Calculated properties

1. lone sodium atom on a free-standing one-layer 1T-PtSe₂ membrane with one missing Se atom in the top face, at the transition state for passing through: r2SCAN+rVV10 deformation energy of the sheet 3.65 eV
2. an intermediate of the gas-phase ligand exchange Ir(EtCp)(chd) + AlCl3 → Ir(chd)Cl + Al(EtCp)Cl2, singlet, with both the old and the new bonds; chd: 1,3-cyclohexadiene: PW6B95-D3(BJ)//ωB97X-D3(BJ) (remark: not checked against measurements) ΔH_298 with respect to the isolated reactants -9.8 kJ mol⁻¹